DFT results

- ScGaIn2N4 [Pm, no. 6], constrained to the In2GaAlN4 lattice: HSE calculated band gap 2.27 eV